Calculated properties

* [Ru(C3H4N2)(H2O)5]³⁺ complex in water, octahedral, doublet, ligand bound by 1 ring N, protonated at ring N; ligand, in any protonation state: imidazole: B3LYP-D4/C-PCM with no outer waters bond length from Ru to the ligand's ring N 2.000 Å, shortest bond length from Ru to water 2.037 Å, longest bond length from Ru to water 2.095 Å